Computed values

Within the study of adsorption in HSE06 (starting from r²SCAN's structures), the (30-1) surface plane of monoclinic Cd2Si2AsP3 (space group No. 5) (slab: large) is found to have a HSE06 adsorption energy of CO of -0.36 eV.
Within the study of adsorption in HSE06 (starting from r²SCAN's structures), the (100) surface plane of cubic Zr4BN3 (space group No. 221) is found to have a HSE06 adsorption energy of CO of -1.339 eV.
Within the study of adsorption in HSE06 (starting from r²SCAN+rVV10's structures), the (100) surface plane of monoclinic Sr2P2Se6 (space group No. 14) is found to have a HSE06 adsorption energy of CO of -0.27 eV.
Within the study of adsorption in HSE06 (starting from r²SCAN's structures), the (110) surface plane of orthorhombic Hf4CN (space group No. 74) is found to have a HSE06 adsorption energy of CO of -4.208 eV.
Within the study of adsorption in HSE06 (starting from r²SCAN's structures), the (0001) surface plane of trigonal ZrTi5N2 (space group No. 156) is found to have a HSE06 adsorption energy of CO of -4.374 eV.
The (100) surface of Zn3BeTe4 (space group P-43m) was studied in the study of adsorption in HSE06 (starting from r²SCAN+rVV10's structures), where its HSE06 adsorption energy of CO equals -0.11 eV.
The (001) surface of BiScS3 (space group Pnma) (slab: large) was studied in the study of adsorption in HSE06 (starting from r²SCAN+rVV10's structures), where its HSE06 adsorption energy of CO equals -0.07 eV.
Within the study of adsorption in HSE06 (starting from r²SCAN's structures), the (100) surface of A15 Mo3Ge (space group Pm-3n) is found to have a HSE06 adsorption energy of CO of -1.833 eV.
Within the study of adsorption in HSE06 (starting from r²SCAN+rVV10's structures), the (110) surface plane of orthorhombic MgAl2SiN4 (space group No. 31) (slab: large) is found to have a HSE06 adsorption energy of CO of -1.27 eV.
Within the study of adsorption in HSE06 (starting from r²SCAN's structures), the (001) surface plane of monoclinic TaNbO4 (space group No. 12) is found to have a HSE06 adsorption energy of CO of -0.84 eV.
Within the study of adsorption in HSE06 (starting from r²SCAN's structures), the (001) surface plane of scheelite hafnium germanate is found to have a HSE06 adsorption energy of CO of -0.22 eV.
Within the study of adsorption in HSE06 (starting from r²SCAN's structures), the (10-10) surface plane of hexagonal AlZr3N2 (space group No. 194) is found to have a HSE06 adsorption energy of CO of -1.721 eV.
Within the study of adsorption in HSE06 (starting from r²SCAN's structures), the (110) surface plane of chalcopyrite zinc silicon diarsenide is found to have a HSE06 adsorption energy of CO of -0.36 eV.
Within the study of adsorption in HSE06 (starting from r²SCAN's structures), the (110) surface plane of B2 ScRh (space group No. 221) (slab: large) is found to have a HSE06 adsorption energy of CO of -2.06 eV.
Within the study of adsorption in HSE06 (starting from r²SCAN's structures), the (110) surface plane of monoclinic dirubidium trimolybdate (Rb2Mo3O10) (space group No. 15) is found to have a HSE06 adsorption energy of CO of -0.12 eV.
Within the study of adsorption in HSE06 (starting from r²SCAN's structures), the (101) surface plane of tetragonal AgZn2AlSe4 (space group No. 121) (slab: large) is found to have a HSE06 adsorption energy of CO of -0.38 eV.
Within the study of adsorption in HSE06 (starting from r²SCAN's structures), the (001) surface plane of orthorhombic cesium tetrafluorooxovanadate(V) (CsVOF4) (space group No. 62) is found to have a HSE06 adsorption energy of CO of -0.08 eV.
The (0001) surface of Sn3Se4 (space group R-3m) was studied in the study of adsorption in HSE06 (starting from r²SCAN+rVV10's structures), where its HSE06 adsorption energy of CO equals 0.01 eV.
Within the study of adsorption in HSE06 (starting from r²SCAN+rVV10's structures), the (01-111) surface plane of rhombohedral Ge3Te4 (space group No. 166) is found to have a HSE06 adsorption energy of CO of 0.00 eV.
Within the study of adsorption in HSE06 (starting from r²SCAN+rVV10's structures), the (010) surface plane of orthorhombic Ag3AsSe4 (space group No. 31) is found to have a HSE06 adsorption energy of CO of -0.16 eV.
The (121) surface plane of perovskite YVO3 (space group No. 62) was studied in the study of adsorption in HSE06 (starting from r²SCAN's structures), where its HSE06 adsorption energy of CO equals -0.61 eV, its HSE06 adsorption energy of H2O equals -1.06 eV and its CO adsorption energy minus H2O adsorption energy with the HSE06 hybrid functional equals 0.45 eV.
Within the study of adsorption in HSE06 (starting from r²SCAN's structures), the (110) surface plane of tetragonal NaGaTe2 (space group No. 140) is found to have a HSE06 adsorption energy of CO of -0.16 eV.
Within the study of adsorption in HSE06 (starting from r²SCAN+rVV10's structures), the (010) surface plane of monoclinic CsSbI4 (space group No. 15) is found to have a HSE06 adsorption energy of CO of -0.08 eV.
The (100) surface of NaPrTe2 (space group Fd-3m) was studied in the study of adsorption in HSE06 (starting from r²SCAN+rVV10's structures), where its HSE06 adsorption energy of CO equals -0.37 eV.
The (001) surface plane of tetragonal KMgP (space group No. 129) was studied in the study of adsorption in HSE06 (starting from r²SCAN+rVV10's structures), where its HSE06 adsorption energy of CO equals -0.12 eV.
The (0001) surface plane of rhombohedral Ag6SbF12 (space group No. 148) was studied in the study of adsorption in HSE06 (starting from r²SCAN+rVV10's structures), where its HSE06 adsorption energy of CO equals -0.52 eV.
Within the study of adsorption in HSE06 (starting from r²SCAN+rVV10's structures), the (101) surface plane of monoclinic BiInTe3 (space group No. 11) is found to have a HSE06 adsorption energy of CO of 0.09 eV.
Within the study of adsorption in HSE06 (starting from r²SCAN's structures), the (100) surface plane of orthorhombic lead uranate (PbUO4) (space group No. 57) is found to have a HSE06 adsorption energy of CO of -0.07 eV.
Within the study of adsorption in HSE06 (starting from r²SCAN's structures), the (213) surface plane of scheelite-type silver pertechnetate is found to have a HSE06 adsorption energy of CO of -0.36 eV.
Within the study of adsorption in HSE06 (starting from r²SCAN+rVV10's structures), the (20-1) surface plane of monoclinic Sb2AsSe2 (space group No. 12) is found to have a HSE06 adsorption energy of CO of -0.04 eV.
The (001) surface plane of tetragonal Ag3MnF7 (space group No. 128) (slab: large) was studied in the study of adsorption in HSE06 (starting from r²SCAN+rVV10's structures), where its HSE06 adsorption energy of CO equals -0.86 eV.
The (110) surface plane of zinc-blende gallium(III) arsenide (space group No. 216) was studied in the study of adsorption in HSE06 (starting from r²SCAN's structures), where its HSE06 adsorption energy of CO equals -0.23 eV.